DFT results

Cs$_{4}$TiSnCl$_{12}$ (P4/mmm), at 1 GPa; DFT (LDA); mean atomic volume 26.2 Å3/atom